First-principles data

HSE run on KLiPa2S5 [I4/mcm] finished: maximum absolute local magnetic moment on Pa (atomic-sphere integration) = 0.85 μB
HSE run on NiIr2S4 [Fd-3m] finished: maximum absolute local magnetic moment on Ni (atomic-sphere integration) = 1.43 μB
HSE run on Na2AgNiBr6 [P1] finished: maximum absolute local magnetic moment on Ni (atomic-sphere integration) = 1.60 μB, maximum absolute local magnetic moment on Ag (atomic-sphere integration) = 0.27 μB
HSE run on Ni2HfSnO6 [R3] finished: maximum absolute local magnetic moment on Ni (atomic-sphere integration) = 1.70 μB
HSE run on potassium hexachlorotungstate(V) [C2/c] finished: maximum absolute local magnetic moment on W (atomic-sphere integration) = 0.60 μB
HSE run on SrAg2GaF8 [P2/m] finished: maximum absolute local magnetic moment on Ag (atomic-sphere integration) = 0.33 μB, maximum absolute local magnetic moment on F (atomic-sphere integration) = 0.12 μB
HSE run on dysprosium chromate [I4122] (remark: 4f moments left out) finished: maximum absolute local magnetic moment on Cr (atomic-sphere integration) = 0.79 μB [experimental value: DyCrO4 (scheelite, I41/a): ordered moment = 0.99 μB (for Cr, 1.2 K, neutron powder diffraction)]
HSE run on La3Ga5NbO14 [C2] finished: maximum absolute local magnetic moment on Nb (atomic-sphere integration) = 0.45 μB